Computed values

Within r2SCAN+rVV10, a surface Co atom (bonded to 7 Si, and to C of the adsorbate; 0.5 Å below the adsorbate-free surface's top heavy atom) beside intact adsorbed Co2(CO)8 on uncovered (111) face of CoSi2 with a terminal silicon–cobalt–silicon trilayer (coverage 0.91 per nm²) (remark: at best metastable, as a reacted form is lower) is found to have a shortest Co-Si bond distance of 2.28 Å, a longest Co–Si bond of 2.42 Å and a distance from surface Co to the bonded C atom of the adsorbate of 1.84 Å.